trigonal AlSbSiS (space group P3m1) by mBEEF => electron effective mass 0.51 m0
Y4HfSi3O14 (space group R-3m) by DFT-r2SCAN => electron effective mass 0.99 m0
rhombohedral CdAlAsTe (space group R3m) by DFT (LDA) => electron effective mass 0.06 m0
monoclinic cadmium mercury zinc telluride CdHgZn2Te4 (space group Pm) by PBEsol+D3(BJ) => electron effective mass 0.04 m0
Sr2HfSnO6 (space group C2/m) by DFT-PBEsol => electron effective mass 0.38 m0
Al2SnTe (space group I-42d), on the lattice of Al2SnSe by WC => electron effective mass 0.33 m0
SnGeS3 (space group P21/c) by r2SCAN+rVV10 => electron effective mass 1.04 m0
orthorhombic calcium zirconium oxide (space group Cmcm) by mBJ => electron effective mass 0.77 m0